Computed values

Formula, Space group, System, Functional, Remark, Isotropic component of the aluminum-27 hyperfine interaction [MHz], ²⁷Al dipolar hyperfine coupling b (A_∥ = a_iso + 2b) [MHz]
wurtzite AlN, P63mc, "Hf–Y complex (Hf(Al)–Y(Al)), charge -1, spin 1, about Cs symmetry, nucleus: Al with 4 N at 1.86 to 1.93 Å, 3.05 Å from the atom with the most spin", HSE06, the isotropic part lacks core polarization, 17.0, 0.65
corundum (Al2O3), -, "Os-on-Al substitution (Os(Al)), charge +3, spin 1, about C1 symmetry, nucleus: Al with 6 O at 1.79 to 2.10 Å, 2.92 Å from the atom with the most spin", DD-PBE0 on HSE06 geometries, the isotropic part lacks core polarization, 7.63, 1.18